Computed values

r²SCAN gives Ba6Ru3O14 (P3) a bulk modulus K of 42 GPa.

r²SCAN predicts that rhombohedral Fe$_2$Co$_2$Al (R$\bar{3}$m, no. 166) has a bulk modulus K of 183 GPa.

r²SCAN predicts that cubic Ta$_{24}$W$_7$Pt (Fm$\bar{3}$m, no. 225) has a bulk modulus K of 229 GPa.

r²SCAN predicts that monoclinic La$_2$WN$_3$ (C2/m, no. 12) has a bulk modulus K of 171 GPa.

r²SCAN predicts that tetragonal Ti$_2$V$_2$Ru (I4/mmm, no. 139) has a bulk modulus K of 148 GPa.

r²SCAN predicts that Zr3PtN (Cmcm) has a bulk modulus K of 179 GPa.

r2SCAN+rVV10 predicts that CaNi3Ga2 (P6/mmm) has a bulk modulus K of 124 GPa.

r²SCAN gives cubic MnFeCo$_2$ (Fm$\bar{3}$m, no. 225) a bulk modulus K of 203 GPa.

r2SCAN+U predicts that β-Na$_2$NpO$_4$ has a bulk modulus K of 62 GPa.

r2SCAN+U predicts that triclinic Cu$_2$Mn(AsO$_4$)$_2$ (P$\bar{1}$, no. 2) has a bulk modulus K of 100 GPa.

r²SCAN predicts that orthorhombic PrTiN$_2$ (Pmmn, no. 59) has a bulk modulus K of 177 GPa.

r²SCAN gives tetragonal SrCaGe (P4/nmm, no. 129) a bulk modulus K of 34 GPa.

r2SCAN+rVV10 gives monoclinic MgH$_2$Se$_2$O$_8$ (P2$_1$/c, no. 14) a bulk modulus K of 37 GPa.

r²SCAN gives monoclinic NaTa$_3$O$_8$ (P2$_1$/c, no. 14) a bulk modulus K of 127 GPa.

r²SCAN gives alpha-CaAlF$_5$ a bulk modulus K of 86 GPa.

r2SCAN+rVV10 predicts that hexagonal Cs$_3$Te$_2$S (P$\bar{6}$2m, no. 189) has a bulk modulus K of 14 GPa.